First-principles data

* α-quartz silica, C on the O site, charge +2, atom: Si with 3 O at 1.57 to 1.78 Å and 1 C at 1.93 Å, part of the defect: DFT-r2SCAN Bader charge of Si (ground state) 3.06 e, change in the Bader charge of Si (from the perfect crystal) -0.17 e
* 2×1-reconstructed Si(100) slab with both atoms of every dimer singly H-terminated, surface Si atom (bonded to H and 2 Si, and to Cl of the adsorbate; 0.1 Å above the adsorbate-free surface's top heavy atom) beside reacted PCl3 (split into Cl2P (on Si) and Cl (on Si)), at a coverage of 0.85/nm²: r²SCAN on r²SCAN+rVV10 geometries (remark: other products may be lower) Bader charge of Si (ground state) 1.18 e, Bader charge of Si (with the core hole, counting its charge) 0.18 e